ZrSnGe [Cmcm]
functional: DFT (PBEsol)
formation energy: -0.54 eV per atom

YNiSb [F4̄3m]
functional: r2SCAN meta-GGA
net magnetic moment: 0.00 μB per atom

KCo2Ge2 [I4/mmm], (001) surface
functional: r2SCAN meta-GGA
surface energy: 0.41 J/m²

VSbP [Pmn21]
functional: r²SCAN+rVV10
volume: 19.8 Å³ per atom

Be₂B₂O₅ [C2]
functional: r2SCAN meta-GGA
volume: 6.8 Å³ per atom

LaAg₃Sc₂O₆ [P6₃/mcm]
functional: TASK
theoretical band gap: 3.38 eV

Zn₄Te₃Se [I4̄2m]
functional: r2SCAN meta-GGA
volume: 27.0 Å³ per atom

ZrGeTe₃ [Fdd2]
functional: r²SCAN+rVV10
theoretical band gap: 0.68 eV